Formula, Symmetry, Functional, Remark, Highest zone-center phonon frequency [cm-1]
LaPtIrP₂, "I-4m2, tetragonal", hybrid DFT (HSE06), without LO-TO splitting, 354